First-principles data

GLLB-SC predicts that ordered GeS₀.₅Se₀.₅ (P2₁/m, no. 11) has an electron effective mass m* of 0.27 m_e.
PBE gives Y2ScInN4 (R-3m) an electron effective mass m* of 0.41 m_e.
PBE+D3(BJ) gives a sheet of BiSbTe₃ (P2/m, no. 10) (2 layers) an electron effective mass m* of 0.09 m_e.
rev-vdW-DF2 gives ordered Sc₀.₅In₀.₂₅Ga₀.₂₅N (Pmm2, no. 25) an electron effective mass m* of 0.49 m_e.
PBE predicts that Ge₃CSi₄O₁₆ (C2, no. 5) has an electron effective mass m* of 0.59 m_e.
PBEsol gives alpha-PbO2-type GeO₂ (Pbcn, no. 60) an electron effective mass m* of 0.22 m_e.
PBE gives ordered K₀.₂₅Rb₀.₇₅H (Pm3̄m, no. 221) an electron effective mass m* of 0.48 m_e.
LDA predicts that KLi3Nb4O12 (R3) (remark: doubtful) has an electron effective mass m* of 1.64 m_e.
PBEsol gives Zn₃SSeTe (P3m1, no. 156) an electron effective mass m* of 0.10 m_e.
LDA (VWN) gives a sheet of 2H-MoTe₂ (P6₃/mmc, no. 194) (2 layers) an electron effective mass m* of 0.54 m_e.
PBE+D3(BJ) gives ordered LiZnAs₀.₂₅P₀.₇₅ (P4̄3m, no. 215) an electron effective mass m* of 0.29 m_e.
PBEsol gives InAlO₃ (C2/m, no. 12) an electron effective mass m* of 0.29 m_e.
PBEsol predicts that ordered Mg₀.₂₅Cd₀.₇₅Se₀.₅Te₀.₁₂₅S₀.₃₇₅ (Cm, no. 8) has an electron effective mass m* of 0.11 m_e.
PBE gives ordered InGa₀.₅Al₀.₅O₃ (R3, no. 146) an electron effective mass m* of 0.20 m_e.
optB88-vdW gives a sheet of SnZrO₄ an electron effective mass m* of 0.35 m_e.
SCAN predicts that Hg₃Sb₂S₂Cl₈ (C2/m, no. 12) has an electron effective mass m* of 1.63 m_e.